According to DFT-PBE, MnZnCl4 (Cmmm) has a density of 3.209 g/cm³, a mean distance to the nearest neighbour of 2.464 Å, a lattice constant a of 8.586 Å, a lattice constant b of 8.655 Å, a lattice constant c of 3.651 Å and a mean distance from the Cl site to its 3 nearest neighbours of 2.528 Å.
At the PET-MAD-S 1.6 (machine-learned potential) level, Cs3Rb2Cl5 (P4/mmm) (remark: without LO-TO splitting) shows a top optical phonon of 169 cm-1.